single Pt adatom on the diamond(111)–H surface at full termination, one H per top C site / r2SCAN+rVV10 / distance to the nearest H atom (at the easiest hop's saddle): 1.61 Å / height above the clean surface's outermost atom (at the easiest hop's saddle): 1.35 Å / Bader charge (at the easiest hop's saddle): -0.23 e / magnitude of its Hirshfeld spin moment (at the easiest hop's saddle): 0.00 μB
platinum dialuminide in Fm$\bar{3}$m, fluorite-type structure, in tension along [210], other stresses relaxed / DFT (r2SCAN) / transverse strain (along [001], at 1% tensile strain): -0.4 % / transverse strain (along [001], at 2.5% tensile strain): -1.0 % / transverse strain (along [001], at 5% tensile strain): -1.9 % / transverse strain (along [001], at 7.5% tensile strain): -2.8 %
CH$_{4}$ on hydroxyl-covered α-Al$_{2}$O$_{3}$ (0001) with μ1-OH and bridging OH densities of 5.1 and 5.1 nm⁻², respectively, coverage 0.73 per nm², intact / ωB97M-V//r2SCAN+rVV10 (remark: not checked against measurements) / adsorption energy (negative if bound): -0.16 eV
fluorinated rutile SnO2(110), with 9.3 F per nm², reaction Sn* + 4 F* + DME(g) → Sn vacancy + SnF4(DME)(g) (DME = 1,2-dimethoxyethane) at a top Sn atom (originally bonded to 5 O and 1 F), 1.29 nm² cell / rev-vdW-DF2//r2SCAN+rVV10 (remark: not checked against measurements; sensitive to the slab's thickness) / overall reaction energy per atom removed: 3.33 eV
zirconium monocarbide in Fm$\bar{3}$m, Rh diffusing by the vacancy mechanism, on Zr's site, paired with a vacancy of Zr / RPBE on r2SCAN geometries (remark: the same calculation in r2SCAN missed its lab check; a lower path may be missing) / activation energy of diffusion at a fixed vacancy concentration: 3.17 eV
H-terminated Ge(111) (one H per surface Ge atom), etch step (*Ge)SiHCl2 + HCl(g) → *GeH + SiHCl3(g) (HCl breaking the last Si-Ge back bond), 1.25 nm² cell / r2SCAN+rVV10 / length of the new Ge-H bond in the product: 1.54 Å
aqueous oxidation of the Si-P bond of Si(OH)3-PH2 (a cluster model of phosphorus-doped silicon) by H2O2, 3 further explicit waters, etchant at 1 mol/L, an alternative to the lowest path found, multistep oxidation / ωB97M-V/C-PCM//B3LYP-D4 (remark: this method missed its lab check; probably too high, as this functional overestimates saddles with a long O-O bond) / Gibbs energy barrier at 25 °C (largest rise from the reactants or any minimum reached first): 113.7 kJ/mol
4H-SiC(000-1), with one H on each top C atom, after replacing 6.1 H per nm² by F, 0.98 nm² cell / r2SCAN+rVV10 (remark: a rebuilt layer, which a real surface needn't reach; from a provisional projection; on the hexagonally stacked one of this polytype's two terraces) / mean ICOHP of the intact back bonds to C before the modification (surface Si bonded to 1 F of the added atoms): -7.27 eV / mean ICOHP of the intact back bonds to C after the modification (surface Si bonded to 1 F of the added atoms): -7.19 eV
reaction Ir(C2H4)2(Cp)* → Ir(C2H4)(Cp)* + C2H4* on Ir(111) precovered with 3.7 NH per nm², 1.61 nm² cell / harmonic transition-state theory on optB88-vdW//rev-vdW-DF2 (remark: the same calculation in rev-vdW-DF2 missed its lab check on clean surfaces' barriers; the layer has a lower arrangement that the search missed; the search may have missed a lower arrangement of the layer; a lower path, on which other bonds change too, may exist; DFT didn't follow the whole path; may be too fast, as any rise to the separated fragments isn't counted) / log10 of the forward rate constant in s⁻¹ (200 °C): -6.9 / log10 of the forward rate constant in s⁻¹ (300 °C): -3.6 / log10 of the forward rate constant in s⁻¹ (400 °C): -1.3 / log10 of the reaction probability per collision from the gas (300 °C, if the layer doesn't block it): -12.1
amorphous mixed oxide of indium, gallium and zinc in the atomic proportions 3:2:1, Ga atom (bonded to 5 O; 3.53 Å from the defect) at an O vacancy with one H 3.5 Å away (charge -1; as H on metal; the missing O was bonded to 1 Ga and 3 Zn; the metals nearest to the vacant site are Zn at 1.5 Å, Ga at 1.7 Å, Zn at 2.0 Å, In at 3.3 Å and Ga at 3.5 Å) / DFT (r2SCAN) (remark: not checked against measurements; a learned potential made the glass; metals trap two of the electrons, and in HSE06 such forms are almost never as stable as charge +1; without the cell's charged background, about 0.2 eV higher per unit of positive charge; with the core hole its sign may differ) / initial-state Ga 1s binding-energy shift (relative to its element's mean in the defect-free film): -0.13 eV / initial-state Ga 1s binding-energy shift (relative to the same atom without the defect): 0.16 eV
a-InGaZnO$_{4}$ terminated by OH at an areal density of 6.9 nm⁻², band of the bend of OH bonded to Ga (the higher in wavenumber of 2 such; one mode per cell) at the reacting site before the step O-HfCl3* + H2O → O-HfCl2(OH)* + HCl (earlier: HfCl4 binds at O-H and loses Cl as HCl), 1.2 nm² cell / r2SCAN+rVV10 (remark: such values missed their lab check in r2SCAN+rVV10; one small patch, and a learned potential made the glass; other bonds also changed, which the equation doesn't show) / harmonic wavenumber: 1007 cm-1 / harmonic wavenumber with D in place of H: 741 cm-1
α-cristobalite SiO$_{2}$(101) with a single-silanol density of 4.9 nm⁻², band of the O-H stretch of hydrogen-bonded OH bonded to Si (the lower in wavenumber of 2 such; 2 modes per cell) at the reacting site after the step Ge-O-H* + HfCl4 → Ge-O-HfCl3* + HCl (earlier: GeCl4 binds at O-H and loses Cl as HCl, then H2O replaces the grafted group's Cl with OH, releasing HCl (three times)), 1.6 nm² cell / DFT (PBEsol) (remark: such values missed their lab check in r2SCAN+rVV10; the product may have lower forms) / harmonic wavenumber (intensity-weighted mean): 3220 cm-1
gaseous TaOCl, name: chlorooxotantalum / ωB97M-V//ωB97X-D3(BJ) (remark: not checked against measurements; a ground state's spin is unsure; spin-contaminated; lacks the spin-orbit correction; lacks much of the ion's spin-orbit lowering) / adiabatic electron affinity: 1.77 eV
MeOH adsorbed on fluorinated rutile GeO2(110), with 5.6 terminal F and 5.6 bridging F per nm², coverage 0.93 per nm², intact / r2SCAN+rVV10 (remark: the gap nearly closes, so it's sensitive to the cell and method) / deformation energy of the surface: 0.03 eV / deformation energy of the adsorbate: 0.00 eV / interaction energy of the deformed adsorbate and surface: -0.48 eV / nonlocal dispersion term of the adsorption energy: -0.16 eV / zero-point energy change on adsorption: 0.05 eV / highest harmonic wavenumber of the adsorbate: 3776 cm-1
a Si vacancy near the interface of Si2N2O on Si(001), 2.1 Å into the Si from interface 2, at a site bonded to 4 Si / hybrid DFT (HSE06) (remark: one site in one model) / net spin moment (charge state 0): 0.00 μB / shortest distance across the vacancy, Si-Si (charge state 0): 2.55 Å
sixfold-coordinated site on ScF$_{3}$(100), ligand transfer F* + HCl → Cl* + HF, which hands Cl to a top Sc atom (originally bonded to 6 F), 1.62 nm² cell / RPBE//r2SCAN+rVV10 (remark: r2SCAN+rVV10 missed its lab check on barriers; a barrierless path may exist; a higher saddle may lie on the way; a lower path may exist) / activation barrier (from the adsorbed state): 0.05 eV / transition-state energy (relative to the separated reactants): 0.25 eV / reverse barrier (from the adsorbed products): 0.72 eV
amorphous In-Zn oxide (In:Zn = 1:1), O atom (bonded to 4 In; 3.23 Å from the defect) at interstitial H (charge -1; as a hydroxyl; nearest metals Zn at 2.5 Å, In at 2.6 Å, In at 2.8 Å, Zn at 2.8 Å and In at 3.5 Å) / HSE06 on r2SCAN geometries (remark: such values missed their lab check; a learned potential made the glass; it may ionize in a larger cell; metals trap two of the electrons, and in HSE06 such forms are almost never as stable as charge +1; includes a lasting rearrangement of the glass) / quadrupole coupling C_Q of ¹⁷O: 3.14 MHz
Ru(0001) slab with an ordered (2×2) overlayer of O adatoms in threefold hcp positions (¼ monolayer), C atom (bonded to 2 H, N and C; C-N 1.40 Å, C-C 1.52 Å; one of 3 alike) of intact adsorbed Hf(NEt2)4, coverage 0.57 per nm² / r2SCAN+rVV10 / shortest bond length C-H: 1.10 Å / longest bond length C-H: 1.20 Å / height above the adsorbate-free surface's top heavy atom: 1.7 Å
dissociation of adsorbed H$_{2}$ into 2 H adatoms on Rh(211) with CH$_{2}$CHCH$_{2}$ preadsorbed at 2.8 nm⁻², 1.07 nm² cell / rev-vdW-DF2 (remark: not checked against measurements; an adsorbed state may be short-lived; it may split as it lands) / reaction energy (each species adsorbed separately): -0.55 eV
single Re adatom on a free-standing pristine 1T-PtS$_{2}$ monolayer / HSE06+rVV10 on r2SCAN+rVV10 geometries (remark: the same calculation in r2SCAN+rVV10 missed its lab check; may not be converged) / energy relative to the free atom (at the transition state for passing through): -2.83 eV
BN, recoiling B atom, hexagonal BN structure, bonded to 3 N, 192-atom cell at 0 K, at r2SCAN+rVV10's lattice, kicked about 3° off [-1010], 3° from pointing at a bonded neighbour, on a line that passes 0.1 Å from the N atom 1.4 Å ahead, one trajectory after a recoil of 39.1 eV / r2SCAN molecular dynamics / kinetic energy of the struck atom (at 257.62 fs): 0.07 eV
amorphous mixed oxide of indium, gallium and zinc in the atomic proportions 5:1:6, O atom (bonded to 2 In and 2 Zn at 1.98 to 2.52 Å), defect-free, quenched sample 7 / DFT (r2SCAN) (remark: such values missed their lab check; a learned potential made the glass) / quadrupole coupling C_Q of ¹⁷O: 3.25 MHz / field-gradient asymmetry η: 0.77
H/Si(100)-(2×1) with one H at each end of every dimer, reaction Si-H* + Si(NMe2)4 → Si-Si(NMe2)3* + HNMe2 (ligand exchange on a hydrogen-ended surface), 1.18 nm² cell / RPBE//r2SCAN+rVV10 (remark: not checked against measurements) / adsorption energy before reaction (negative if bound): 0.44 eV / reaction energy (from the separated reactants to the separated products): 0.92 eV / reaction energy (from the separated reactants to the adsorbed products, before desorption): 1.16 eV / desorption energy of the gaseous product: -0.23 eV
hafnium mononitride in Fm$\bar{3}$m, K diffusing by the vacancy mechanism, on Hf's site, paired with a vacancy of Hf / PBEsol on r2SCAN geometries (remark: not checked against measurements; activation energies built on it missed their lab check) / migration barrier (in all three dimensions): 4.53 eV / top of the highest hop in which the guest moves (above the lowest guest-vacancy pair): 2.87 eV
a free-standing (011) film of 8 cation layers cut from antipolar orthorhombic (Pbca) Hf0.5Zr0.5O2, indexed on a 10.0 × 5.2 × 5.1 Å cell, Hf and Zr in alternate planes, with 3 H2O taken up on each face per 73 Å² cell / r2SCAN+rVV10 (remark: not checked against measurements; sensitive to the arrangement of H) / mean cation Bader charge in cation layer 1 (counted from the face with the higher vacuum level): 2.65 e / mean cation Bader charge in cation layer 2 (counted from the face with the higher vacuum level): 2.67 e / mean cation Bader charge in cation layer 3 (counted from the face with the higher vacuum level): 2.67 e / mean cation Bader charge in cation layer 4 (counted from the face with the higher vacuum level): 2.67 e / mean cation Bader charge in cation layer 5 (counted from the face with the higher vacuum level): 2.67 e / mean cation Bader charge in cation layer 6 (counted from the face with the higher vacuum level): 2.67 e
Al at the Σ3 (112)[1-10] symmetric tilt grain boundary in bcc W, one solute atom per 0.74 nm² / DFT (r2SCAN) (remark: not checked against measurements) / free-surface segregation energy from a substitutional site in bulk W (negative if bound) (solute at its most stable site on either fracture surface): -1.39 eV
nitrided SiO$_{2}$ layer on the basal faces of 4H-SiC, C atom (bonded to 3 Si at 1.79 to 1.83 Å; 0.0 Å from the defect's centre; 0.9 Å into the 4H-SiC from the interface at the C face (000-1) of 4H-SiC) at a C dangling bond (backed by three Si) (charge -1; 0.9 Å into the 4H-SiC from the interface at the C face (000-1) of 4H-SiC) in a stack / PBEsol ΔSCF on HSE06 geometries (remark: atoms' shifts narrowly missed their lab check; one small model of the interface) / core-level C 1s binding-energy shift (relative to the same atom without the defect): -2.09 eV / initial-state part of the C 1s shift (relative to the same atom without the defect): -1.67 eV / final-state (screening) part of the C 1s shift (relative to the same atom without the defect): -0.42 eV
non-crystalline In-Zn oxide of metal composition In:Zn = 2:1, O atom (neighbours In at 2.07 Å (which has 6 O), In at 2.09 Å (5 O), In at 2.11 Å (6 O)), defect-free, quenched sample 2, 1 eV broadening, energy scale calibrated to ZnO's measured peak / r2SCAN with a full core hole (remark: not checked against measurements; a learned potential made the glass) / peak cross-section of the O K-edge absorption (1st of 3 peaks): 0.85 Mb / peak cross-section of the O K-edge absorption (2nd of 3 peaks): 0.73 Mb / peak cross-section of the O K-edge absorption (3rd of 3 peaks): 0.72 Mb
non-crystalline In-Zn oxide of metal composition In:Zn = 1:3, Zn atom (bonded to 4 O; 3.74 Å from the defect) at interstitial H (charge -1; as H on metal; nearest metals Zn at 1.6 Å, Zn at 2.4 Å, Zn at 2.4 Å, Zn at 2.7 Å and Zn at 3.2 Å) / DFT (r2SCAN) (remark: such values missed their lab check; a learned potential made the glass; usually not the lowest form at this charge; includes a lasting rearrangement of the glass) / quadrupole coupling C_Q of ⁶⁷Zn: -13.7 MHz / field-gradient asymmetry η: 0.49
gas-phase silylation Cu(dmap)2 + SiHCl3 → Cu(SiCl3)(dmap) + Hdmap, Hdmap: 1-dimethylamino-2-propanol, dmap: 1-dimethylamino-2-propoxide / transition-state theory with Eckart tunneling on ωB97M-V//ωB97X-D3(BJ) (remark: not checked against measurements) / log10 of the reaction probability per collision (100 °C, high-pressure limit): -9.9 / log10 of the reaction probability per collision (200 °C, high-pressure limit): -9.2 / log10 of the reaction probability per collision (300 °C, high-pressure limit): -8.8 / log10 of the reaction probability per collision (400 °C, high-pressure limit): -8.5
gaseous Ti(C12H21Si)2(NH2) (C12H21Si has SMILES Cc1c(C)c([Si](C)(C)C)[c-](C)c1C), from the crystal with space group P-1, 2 formula units per primitive cell / rev-vdW-DF2 / dipole moment: 0.16 D / mean Ti-N bond length: 1.951 Å / mean Ti-C bond length: 2.404 Å
MoN in Pnma, interstitial F, under 1 bar each of HF and H2, if no compound forms / RPBE on rescaled r2SCAN geometries (remark: not checked against measurements; the defect's cell may have distorted, which slightly raises its energy) / log10 of the solubility in F atoms per host atom (100 °C): -69.2 / log10 of the solubility in F atoms per host atom (400 °C): -40.7 / log10 of the solubility in F atoms per host atom (800 °C): -27.5